- surface reaction RuO(hfac)(ads) → RuO(ads) + hfac(ads) on Ru(0001), hfac: hexafluoroacetylacetonate: harmonic transition-state theory on r2SCAN+rVV10//rev-vdW-DF2 (remark: the same calculation in rev-vdW-DF2 missed its lab check on barriers) log10 of the forward rate coefficient in s⁻¹ at 200 °C 4.2, log10 of the forward rate coefficient in s⁻¹ at 300 °C 5.7, log10 of the forward rate coefficient in s⁻¹ at 400 °C 6.8, log10 of the reverse rate coefficient in s⁻¹ per surface site at 300 °C, for unit coverages of the reacting species 6.6